Within r2SCAN+rVV10 with HSE06 band edges, the 1T-PdTe2(0001)/TiO2(101) (I4_1/amd) interface (remark: this method failed a lab check: a barrier's change between two metals on one substrate) is found to have a Schottky barrier to the conduction band of 0.33 eV and a Schottky barrier to the valence band of 3.26 eV.
Within r2SCAN+rVV10, the VB(111) (CrB structure)–CoAl(110) interface is found to have a work of interfacial separation per unit area of 4.68 J/m², a work of adhesion W_ad (at most 2γ_metal) of 4.68 J/m², a Young–Dupré contact angle of 41 ° and a film–substrate separation of 1.70 Å.
the ScCo/SiGe(100) metal-semiconductor junction was studied in r2SCAN with HSE06 band edges (remark: this method failed its lab check), where its Schottky barrier to the conduction band equals 0.34 eV and its Schottky barrier to the valence band equals 0.70 eV.
the orthorhombic Li2PdO2(011)/rocksaline MgMoN2(0001) interface was studied in r2SCAN+rVV10 with HSE06 band edges, where its band offset VBM(Li2PdO2) − VBM(MgMoN2) equals -2.76 eV and its band offset CBM(Li2PdO2) − CBM(MgMoN2) equals -0.79 eV.
Within r2SCAN+rVV10, orthorhombic Ni3B(001) grown on tetragonal SrMoO4(101) is found to have a shortest nearest-neighbor distance across the interface of 1.38 Å and a dipole potential step across the interface of 2.20 eV.
the Ti-terminated Ti2SC(0001) (211 MAX structure)–Cr(110) interface was studied in r2SCAN+rVV10, where its work of interfacial separation per unit area equals 4.55 J/m², its work of adhesion W_ad (at most 2γ_metal) equals 4.55 J/m², its Young–Dupré contact angle equals 63 ° and its film–substrate separation equals 2.42 Å.
the cubic CaTe(100)/fluorite CaF2(111) interface was studied in r2SCAN+rVV10 with HSE06 band edges, where its band offset VBM(CaTe) − VBM(CaF2) equals 5.76 eV and its band offset CBM(CaTe) − CBM(CaF2) equals -1.71 eV.
Within r2SCAN+rVV10, tetragonal NbPd3(112) grown on orthorhombic Gd3GaO6(110) (remark: this method failed a lab check: work of separation) is found to have an interface separation energy of 1.77 J/m².
the crystalline Hf3ScN4/a-HfO2 interface was studied in r²SCAN (remark: a learned potential made the glass), where its metal work function after separation from the dielectric equals 2.637 eV and its unrelaxed W_sep equals 2.608 J/m².
Within r2SCAN with HSE06 band edges, the ZrSi2/Si(100) metal-semiconductor junction, with Sn segregated at the interface (remark: this method failed its lab check) is found to have a Schottky barrier to the conduction band of 0.31 eV and a Schottky barrier to the valence band of 0.81 eV.
Within r2SCAN+rVV10, trigonal PtSe2(0001) grown on trigonal SrMg2As2(0001) is found to have a shortest nearest-neighbor distance across the interface of 2.80 Å and a dipole potential step across the interface of 0.97 eV.
Within r2SCAN+rVV10, the HfSiO4(100) (zircon structure)–In(101) interface (remark: this method failed a lab check: a work of adhesion's change between two substrates) is found to have a work of interfacial separation per unit area of 0.56 J/m², a work of adhesion W_ad (at most 2γ_metal) of 0.56 J/m² and a Young–Dupré contact angle of 85 °.
Within r2SCAN+rVV10, tetragonal NbAs(103) grown on 4H-CdBr2(0001) [4H polytype] (remark: this method failed a lab check: work of separation) is found to have an interface separation energy of 0.25 J/m².
Within r2SCAN with HSE06 band edges, the InNi/a-ZrO2 interface (remark: a learned potential made the glass; doubtful) is found to have a Schottky barrier to the valence band of 3.812 eV.
the Ni2Si/InP(110) metal-semiconductor junction was studied in r²SCAN, where its specific interfacial energy equals 1.31 J/m².
Within r2SCAN with HSE06 band edges, the TiIr/Ge(111) metal-semiconductor junction (remark: this method failed its lab check) is found to have a Schottky barrier to the conduction band of 0.53 eV and a Schottky barrier to the valence band of 0.12 eV.